Simulation summary

compound & space group & case & theory & remark & result & experimental value \\
\hline
low quartz (silica) & - & interstitial nitrogen atom (N$_{\mathrm{i}}$), net spin 0 μB at charge -1 and 1 μB at charge -2, in a metastable form at charge -1 & r²SCAN & one charge is never the lowest (negative U); this method missed its lab check & (-/2-) level relative to the valence band maximum 5.26 eV; (-/2-) level's depth below the conduction band minimum 1.35 eV & - \\
silicon & - & interstitial titanium atom (Ti$_{\mathrm{i}}$), net spin 2 μB at charge +2 and 3 μB at charge +1 & DD-r2SCAN & this level is far from its measurements & (2+/+) level relative to the valence band maximum 0.06 eV; (2+/+) level's depth below the conduction band minimum 1.08 eV & Si (Fd-3m): defect level above the valence band 0.29 eV (for Ti, double donor, interstitial Ti, trap H180, apparent activation energy, DLTS), defect level above the valence band 0.27 eV (for Ti, double donor (+/++), interstitial) \\
polar orthorhombic zirconia & - & chlorine atom occupying an oxygen lattice site (Cl$_{\mathrm{O}}$), on the 4a site with 3 Zr + 1 O neighbours at a mean 2.23 Å & r2SCAN with HSE06 band edges + a polaron self-interaction correction & a charge may not be stable; the host's gap may be too narrow; the carriers probably lie mostly on the host's atoms; this method missed its lab check & (+/0) level relative to the valence band maximum 4.75 eV; (+/0) level's depth below the conduction band minimum 0.75 eV & - \\
HfO2 & Pca21 & Ti on Hf's site & DD-RSH-CAM & less sure for a partly filled d or f shell; this method missed its lab check & (0/-) level relative to the valence band maximum 4.15 eV; (0/-) level's depth below the conduction band minimum 2.96 eV; (-/2-) level relative to the valence band maximum 5.85 eV; (-/2-) level's depth below the conduction band minimum 1.25 eV & - \\
β-gallium oxide & - & interstitial titanium atom (Ti$_{\mathrm{i}}$) & r2SCAN with HSE06 band edges + a hydrogenic model with r2SCAN's band mass & a lower state may be missing; less sure for a partly filled d or f shell; the host's gap may be too narrow & (2+/+) level relative to the valence band maximum 4.08 eV; (2+/+) level's depth below the conduction band minimum 0.12 eV; (+/0) level relative to the valence band maximum 4.17 eV; (+/0) level's depth below the conduction band minimum 0.03 eV & - \\
silicon carbodiimide nitride & #41 & aluminum atom occupying a carbon lattice site (Al$_{\mathrm{C}}$) & G0W0 from r2SCAN + r2SCAN relaxation energies & the host's gap may be too narrow; not converged with the cell's size; not checked against measurements & (0/-) level relative to the valence band maximum 2.71 eV & - \\
InAl$_{7}$N$_{8}$ & #8 & interstitial silicon atom (Si$_{\mathrm{i}}$), an ordered alloy & HSE & a lower state may be missing; the guest may have taken a host atom's site; not converged with the cell's size; the host's gap may be too narrow; this method missed its lab check & (4+/2+) level relative to the valence band maximum 2.62 eV; (4+/2+) level's depth below the conduction band minimum 1.93 eV & - \\
added lanthanum atom in sp²-hybridized amorphous BN & - & mean over cells' lowest sites & r²SCAN & not checked against measurements; the glass is a bond-switching model; a charge between them is left out, as it didn't stay on the guest & (3+/+) level relative to the valence band maximum 0.21 eV & - \\
4H-silicon carbide & #186 & interstitial titanium atom (Ti$_{\mathrm{i}}$), in its lowest form at each charge & HSE & the spin is unsure; not checked against measurements & (+/0) level relative to the valence band maximum 2.71 eV; rate of change with pressure of E$_{T}$ − E$_{V}$ for the (+1/0) level 2 meV/GPa; shift per unit pressure of the (+1/0) trap depth measured from the conduction band edge, E$_{C}$ − E$_{T}$ 0 meV/GPa & - \\
CuAu-I ordered InGaAs$_{2}$ & - & iridium atom occupying a gallium lattice site (Ir$_{\mathrm{Ga}}$), net spin 0 μB at charge +2 and 1 μB at charge +1 & DD-r2SCAN & - & (2+/+) level relative to the valence band maximum 0.08 eV; (2+/+) level's depth below the conduction band minimum 0.57 eV & - \\
cristobalite-like germanium diselenide & #122 & interstitial boron atom (B$_{\mathrm{i}}$) & HSE & a lower state may be missing; the guest may have taken a host atom's site; a charge may not be stable; the host's gap may be too narrow; this method missed its lab check & (+/0) level relative to the valence band maximum 1.15 eV; (+/0) level's depth below the conduction band minimum 1.34 eV & - \\
ferroelectric lithium niobate & - & tin atom occupying a lithium lattice site (Sn$_{\mathrm{Li}}$) & DD-RSH-CAM & a charge may not be stable & (3+/2+) level relative to the valence band maximum 4.91 eV; (3+/2+) level's depth below the conduction band minimum 1.38 eV; (2+/+) level relative to the valence band maximum 5.04 eV; (2+/+) level's depth below the conduction band minimum 1.25 eV & - \\
HZO & #4 & tungsten atom occupying a hafnium lattice site (W$_{\mathrm{Hf}}$), an ordered alloy & r2SCAN with HSE06 band edges & spin-orbit coupling matters here, and is left out; less sure for a partly filled d or f shell; the host's gap may be too narrow & (2+/+) level relative to the valence band maximum 3.07 eV; (2+/+) level's depth below the conduction band minimum 2.64 eV; (+/0) level relative to the valence band maximum 3.35 eV; (+/0) level's depth below the conduction band minimum 2.36 eV & - \\
aluminum nitride & - & antimony atom occupying an aluminum lattice site (Sb$_{\mathrm{Al}}$) & G0W0 from r2SCAN + r2SCAN relaxation energies & a charge may not be stable; the host's gap may be too narrow; not converged with the cell's size; not checked against measurements & (+/0) level relative to the valence band maximum 3.46 eV; (0/-) level relative to the valence band maximum 5.14 eV; (-/2-) level relative to the valence band maximum 5.21 eV & - \\
C & Fd-3m & Ce on C's site & HSE & not converged with the cell's size; less sure for a partly filled d or f shell; the host's gap may be too narrow; not checked against measurements & (2+/+) level relative to the valence band maximum 0.66 eV; (2+/+) level's depth below the conduction band minimum 4.64 eV; (+/0) level relative to the valence band maximum 1.35 eV; (+/0) level's depth below the conduction band minimum 3.95 eV; (0/-) level relative to the valence band maximum 4.74 eV; (0/-) level's depth below the conduction band minimum 0.56 eV & - \\
h-boron nitride & #194 & lithium atom occupying a boron lattice site (Li$_{\mathrm{B}}$) & HSE & the host's gap may be too narrow & (0/-) level relative to the valence band maximum 2.49 eV; (0/-) level's depth below the conduction band minimum 3.03 eV; (-/2-) level relative to the valence band maximum 3.15 eV; (-/2-) level's depth below the conduction band minimum 2.36 eV & - \\
CdI2-type hafnium disulfide & - & interstitial tantalum atom (Ta$_{\mathrm{i}}$) & r2SCAN+rVV10 with HSE06 band edges & a lower state may be missing; spin-orbit coupling matters here, and is left out; less sure for a partly filled d or f shell; may be too deep; only probably shallow & (+/0) level relative to the valence band maximum 1.84 eV; (+/0) level's depth below the conduction band minimum 0.02 eV & - \\
potassium adatom on a free-standing trigonal-prismatic (2H) WSe$_{2}$ monolayer & - & - & r2SCAN+rVV10 + spin-orbit coupling & depends on the cell's size; such values missed their lab check & (0/-) level relative to the valence band maximum 1.90 eV; (0/-) level's depth below the conduction band minimum -0.49 eV; Fermi-level position of the 0/-1 charge-state transition, with the vacuum level as zero -3.19 eV & - \\
O on Sb's site in free-standing monolayer antimonene (buckled honeycomb) & - & - & dielectric-dependent range-separated hybrid r2SCAN & such values missed their lab check & (+/0) level relative to the valence band maximum 0.31 eV; (+/0) level's depth below the conduction band minimum 2.22 eV; Fermi-level position of the +1/0 charge-state transition, with the vacuum level as zero -5.32 eV; (0/-) level relative to the valence band maximum 1.72 eV; (0/-) level's depth below the conduction band minimum 0.81 eV; Fermi-level position of the 0/-1 charge-state transition, with the vacuum level as zero -3.91 eV & - \\
Nb on Pt's site in free-standing monolayer 1T-PtSe2 & - & - & dielectric-dependent range-separated hybrid r2SCAN & such values missed their lab check & (+/0) level relative to the valence band maximum 1.08 eV; (+/0) level's depth below the conduction band minimum 1.40 eV; Fermi-level position of the +1/0 charge-state transition, with the vacuum level as zero -5.36 eV; (0/-) level relative to the valence band maximum 2.20 eV; (0/-) level's depth below the conduction band minimum 0.28 eV; Fermi-level position of the 0/-1 charge-state transition, with the vacuum level as zero -4.25 eV & - \\
substitutional nitrogen impurity (N_O) in amorphous In-Ga-Zn-O of composition In:Ga:Zn = 2:1:3 & - & at an O site originally bonded to Zn at 1.98 Å, Zn at 2.02 Å, In at 2.07 Å, In at 2.23 Å & HSE & a learned potential made the glass; not checked against measurements, and a related check on crystals missed; one site in one model & (+/-) level relative to the valence band maximum 1.32 eV & - \\
beta-molybdenum disilicide & #180 & interstitial ruthenium atom (Ru$_{\mathrm{i}}$) & DD-RSH-CAM + a hydrogenic model with r2SCAN's band mass & an unsure finite-size correction; a lower state may be missing; less sure for a partly filled d or f shell; this method missed its lab check & (0/-) level relative to the valence band maximum 0.00 eV; (0/-) level's depth below the conduction band minimum 0.36 eV; (-/2-) level relative to the valence band maximum 0.00 eV; (-/2-) level's depth below the conduction band minimum 0.36 eV & - \\
N on O's site in amorphous In-Ga-Zn oxide (In:Ga:Zn = 5:1:3) & - & at an O site originally bonded to Zn at 1.99 Å, In at 2.08 Å, Zn at 2.12 Å, In at 2.19 Å & HSE & a learned potential made the glass; not checked against measurements, and a related check on crystals missed; one site in one model; may include the glass's own relaxation & (+/-) level relative to the valence band maximum 1.64 eV & - \\
rhombohedral barium titanate & - & interstitial fluorine atom (F$_{\mathrm{i}}$) & DD-RSH-CAM & a lower state may be missing; this method missed its lab check & (+/-) level relative to the valence band maximum 3.48 eV; (+/-) level's depth below the conduction band minimum 1.82 eV & - \\